Calculated properties

a-InGaZnO4, O atom (of a hydroxyl; neighbours Zn at 2.09 Å (which has 5 O), In at 2.18 Å (6 O), Zn at 2.28 Å (4 O); H at 0.972 Å; 0.97 Å from the defect) at interstitial H (charge -1; as a hydroxyl; nearest metals Zn at 2.6 Å, Zn at 2.7 Å, In at 2.7 Å, Ga at 3.1 Å and Ga at 3.3 Å) by r2SCAN (remark: not checked against measurements; a learned potential made the glass; metals trap two of the electrons, and in HSE06 such forms are almost never as stable as charge +1; includes a lasting rearrangement of the glass; without the cell's charged background, about 0.2 eV higher per unit of positive charge; with the core hole its sign may differ) -> initial-state contribution to the O 1s binding energy shift from the average over O atoms in the defect-free film 0.91 eV, initial-state oxygen 1s core-electron binding energy minus that of the same atom without the defect 0.89 eV